First-principles data

* Th2SbO2I (P4mm, No. 99), cell parameters taken from Th2AsO2I: MACE-MPA-0 (machine-learned potential) bulk modulus 119 GPa
* CuAu-ordered Ga2PAs (P-4m2): GFN1-xTB (tight binding) bulk modulus 63 GPa